[RPBE on r²SCAN geometries] TiSi [Pnma], Re on Ti's site, rich limits set by the pure elements or spontaneous vacancies, ignoring other compounds (remark: not checked against measurements): heat of solution of bulk rhenium at the Ti-rich limit = 1.75 eV, heat of solution of bulk rhenium at the Si-rich limit = 0.27 eV
[r²SCAN+rVV10 on rescaled r²SCAN geometries] HfB2 [P6/mmm], Cl trapped at a vacancy of Hf, Cl next to 4 B and 2 Hf, including the vacancy's formation, Cl taken from HCl with release of H2, removed Hf referred to the pure element (remark: not checked against measurements): E_sol (no ZPE) = 10.31 eV, dissolution energy with r2SCAN zero-point correction = 10.31 eV
[rev-vdW-DF2 on r²SCAN+rVV10 geometries] non-crystalline As2Se3, one NH3 molecule, energetically preferred site in one glass model, centered 1.93 Å from the nearest atom of the unperturbed network, closest approach N–As at 2.05 Å (remark: not checked against measurements; a learned potential made the glass; bonds of the glass change): insertion energy (from the gas phase, negative when bound) = -0.60 eV
[RPBE on r²SCAN geometries] MoC [P-6m2], Ge_Mo, element-rich limits at μ_i = μ_i(pure element) or where a vacancy formation energy reaches zero, other compounds neglected (remark: not checked against measurements): heat of solution of bulk germanium at the Mo-rich limit = 4.95 eV, heat of solution of bulk germanium at the C-rich limit = 4.58 eV